Calculated properties

Formula, Symmetry, Theory, Mean atomic volume [Å³ per atom]
CaHf2Pt2 intermetallic, I4/mmm, DFT (r2SCAN), 22.6
strontium chromium iron phosphide (SrCrFeP2), I-4m2, DFT (r2SCAN), 18.7
RbK5O2Cl2, Amm2, r²SCAN+rVV10, 26.8
Sc3NiCu2Al3 intermetallic, P-62m, DFT (r2SCAN), 16.2
Ba6Sb2NSe, P21/c, r²SCAN+rVV10, 37.8
C16H8MnN10O4, P21/c, r²SCAN+rVV10, 12.2
rubidium promethium uranium sulfide (Rb2Pm2US6), C2/m, r²SCAN+rVV10, 30.7
RbCr5O8, C2/m, r²SCAN+U, 11.3